Computed values

PBEsol+D3(BJ) run on RbCd4P2As [R-3m, No. 166] finished: elastic stiffness constant C44 = 24.27 GPa, Poisson's ratio from the Hill-averaged bulk and shear moduli = 0.280, longitudinal sound velocity vl (polycrystalline) = 3.768 km/s, aggregate shear-wave velocity VS = 2.084 km/s, Debye temperature ΘD from the average sound velocity = 239.6 K
MACE-MPA-0 (machine-learned potential) run on LaHf2Al4 [I4/mmm, No. 139] finished: elastic stiffness constant C44 = 12.53 GPa, Poisson's ratio from the Hill-averaged bulk and shear moduli = 0.349, longitudinal sound velocity vl (polycrystalline) = 4.182 km/s, aggregate shear-wave velocity VS = 2.013 km/s, Debye temperature ΘD from the average sound velocity = 245.5 K
MACE-MPA-0 (machine-learned potential) run on LaPdGe2Si [I4mm, No. 107] finished: elastic stiffness constant C44 = 48.53 GPa, Poisson's ratio from the Hill-averaged bulk and shear moduli = 0.316, longitudinal sound velocity vl (polycrystalline) = 4.511 km/s, aggregate shear-wave velocity VS = 2.340 km/s, Debye temperature ΘD from the average sound velocity = 287.4 K
PET-OMat-S (machine-learned potential) run on Ga4NAs2Sb [I-42m, No. 121] finished: elastic stiffness constant C44 = 58.40 GPa, Poisson's ratio from the Hill-averaged bulk and shear moduli = 0.242, longitudinal sound velocity vl (polycrystalline) = 4.832 km/s, aggregate shear-wave velocity VS = 2.820 km/s, Debye temperature ΘD from the average sound velocity = 336.6 K
PET-OMAD-S (machine-learned potential) run on In3AuP4 [I-42m, No. 121] (remark: doubtful: the cell is unstable against strain in DFT) finished: elastic stiffness constant C44 = 16.27 GPa, Poisson's ratio from the Hill-averaged bulk and shear moduli = 0.423
SevenNet-0 (machine-learned potential) run on BaLuB2O6 [R-3] finished: elastic stiffness constant C44 = 21.09 GPa, Poisson's ratio from the Hill-averaged bulk and shear moduli = 0.337, longitudinal sound velocity vl (polycrystalline) = 4.508 km/s, aggregate shear-wave velocity VS = 2.235 km/s, Debye temperature ΘD from the average sound velocity = 307.7 K
PET-OMAD-S (machine-learned potential) run on SrCuAs [P63/mmc] finished: elastic stiffness constant C44 = 36.28 GPa, Poisson's ratio from the Hill-averaged bulk and shear moduli = 0.220, longitudinal sound velocity vl (polycrystalline) = 4.451 km/s, aggregate shear-wave velocity VS = 2.665 km/s, Debye temperature ΘD from the average sound velocity = 314.8 K
SevenNet-l3i5 (machine-learned potential) run on CsRbTeF6 [P3] finished: elastic stiffness constant C44 = 8.77 GPa, Poisson's ratio from the Hill-averaged bulk and shear moduli = 0.321, longitudinal sound velocity vl (polycrystalline) = 2.631 km/s, aggregate shear-wave velocity VS = 1.351 km/s, Debye temperature ΘD from the average sound velocity = 165.7 K